Calculated properties

- dissociation of adsorbed SiH₃CH₃ into SiH₂CH₃* and H* on the Ru/Si-terminated (110) surface of CsCl-type RuSi at an O precoverage of 13.4 nm⁻², in-plane cell area 0.97 nm²: RPBE//rev-vdW-DF2 (remark: the layer has a lower arrangement that the search missed; the surface itself rearranges; counts from the reactant's rearranged layer; the top may be too high, as its layer is in a higher form than the reactant's; may include a further rebuilding of the surface; the barrier may be too low, as DFT didn't follow the whole path) TS energy vs. gas-phase reactant 2.15 eV
- O vacancy in the interfacial region between Al₂O₃ and the In-terminated InP(001) substrate, 0.7 Å into the amorphous Al2O3 from interface 2, the lower cation-terminated (001) face of InP against Al2O3, at a site bonded to 2 Al + 1 In: HISS (remark: one site in one model; shallow levels aren't counted; a lower structure may be missing) stable charge state at the VBM of InP 2 e, thermodynamically stable charge state at EF = E_CBM in InP 0.00 e
- wurtzite AlN, antimony replacing nitrogen, charge +3, spin 3/2, about C3v symmetry, nucleus: Al with 4 N at 1.87 to 1.98 Å, 1 Sb at 2.54 Å and 3 Al at 2.55 Å, 2.54 Å from the atom with the most spin: PBEsol on HSE06 geometries (remark: the ground state is unsure) ²⁷Al quadrupolar coupling constant 7.74 MHz, site spin magnetisation (Voronoi-cell integration) 0.046 electrons
- Al,Mo-codoped polar orthorhombic Hf₀.₅Zr₀.₅O₂ (Pca2₁) with 12.5% Al and 6.25% Mo on the cation sites, zero pressure, single Hf₁₃Zr₁₃Al₄Mo₂O₆₄ SQS realization, uniform (no nucleation or domain walls) switching through the tetragonal phase: r2SCAN+rVV10 (remark: not checked against measurements; the tetragonal structure is distorted; the reversed state isn't stable) barrier to reach the tetragonal phase 12.8 meV per formula unit
- non-crystalline In-Zn oxide of metal composition In:Zn = 2:1, Zn atom (bonded to 4 O; 3.88 Å from the defect) at interstitial H (charge -1; as a hydroxyl; nearest metals In at 2.4 Å, In at 2.7 Å, In at 2.7 Å, In at 3.3 Å and In at 3.4 Å): LAK on r2SCAN geometries (remark: such values missed their lab check; a learned potential made the glass; it may ionize in a larger cell; metals trap two of the electrons, and in HSE06 such forms are almost never as stable as charge +1) ⁶⁷Zn quadrupole coupling constant (C_Q) 19.3 MHz
- HfO₂ [Pca2₁, #29], hydrogen–lanthanum complex (Hᵢ–La_Hf), global-minimum configuration found for each charge state: r²SCAN (remark: not checked against measurements) relaxation volume of the defect with charge 0 15.1 Å³, strain derivative of the formation energy in charge state 0 under tensile biaxial strain in the (001) plane -295 meV/%, dE_f/dε (uniaxial stress ∥ [100], tensile ε > 0, q = 0) -88 meV/%
- non-crystalline Ga-Zn oxide of metal composition Ga:Zn = 1:1, O atom (neighbours Ga at 1.87 Å (which has 4 O), Zn at 1.97 Å (4 O), Zn at 2.05 Å (4 O), Zn at 2.07 Å (4 O)), no defects, quench #7, broadening = 1 eV, energy calibrated to expt. ZnO peak: LAK with a full core hole on r2SCAN geometries (remark: such values missed their lab check; a learned potential made the glass) E_onset (O K-edge, σ = 0.25 Mb) 532.73 eV, O K-edge XAS intensity-weighted average energy (IWAE, 528–548 eV) 538.41 eV, energy of the absorption maximum in the single-peaked O K-edge spectrum 536.7 eV
- amorphous InGaZnO_x (In/Ga/Zn molar ratio 2/3/1), O atom (bonded to 2 In and 2 Zn; 3.99 Å from the defect) at an O vacancy (charge +2; the missing O was bonded to 1 In, 2 Ga and 1 Zn; nearest metals Zn at 2.2 Å, Ga at 2.3 Å, Ga at 2.3 Å, In at 2.5 Å and Ga at 3.3 Å): LAK on r2SCAN geometries (remark: such values missed their lab check; a learned potential made the glass; includes a lasting rearrangement of the glass) nuclear quadrupole coupling constant C_Q of ¹⁷O 0.80 MHz
- the reaction HCOOH* → COOH* + H* on Ru(0001) precovered with 1.3 hfac per nm², 1.59 nm² cell, hfac: hexafluoroacetylacetonate: harmonic transition-state theory on optB88-vdW//rev-vdW-DF2 (remark: the same calculation in rev-vdW-DF2 missed its lab check on clean surfaces' barriers; an adsorbed state may be short-lived) base-10 logarithm of the forward reaction rate constant in s⁻¹ at 200 °C 8.0, base-10 logarithm of the forward reaction rate constant in s⁻¹ at 300 °C 8.8, base-10 logarithm of the forward reaction rate constant in s⁻¹ at 400 °C 9.3
- O interstitial in amorphous Ga₂O₃, where at net charge 0 the defect is a peroxide dumbbell, its two O ends bound to Ga at 1.97/1.98 Å and 1.94/1.95 Å respectively: r²SCAN (remark: a learned potential made the glass; not checked against measurements, and a related check on crystals missed; a single hole may be bound too weakly; one site in one model; includes a lasting rearrangement of the glass) effective U of the defect -0.28 eV
- bare Mo(110), band of the symmetric Mo-C stretch of CH3 bonded to three Mo (mixed with the rock of CH3 bonded to three Mo; one mode per cell) at the reacting site before the step Me* → CH2* + H* (earlier: Me is adsorbed alone), 1.1 nm² cell: r2SCAN+rVV10 (remark: such values missed their lab check in r2SCAN+rVV10) harmonic vibrational wavenumber ν̃ 402 1/cm
- gaseous In(EtCp)Me2, name: (ethylcyclopentadienyl)dimethylindium: binary-encounter-Bethe (BEB) theory on G0W0 levels//ωB97X-D3(BJ) (remark: not checked against measurements) position of the maximum in the electron ionisation cross-section 71 eV